Simulation summary

Al₃C₂N (P3m1, #156) by r2SCAN meta-GGA => net moment 0.00 μB per atom
Be₄Al₄C₅ (P3̄m1, #164) by r2SCAN meta-GGA => shear modulus 143 GPa, Young's modulus 340 GPa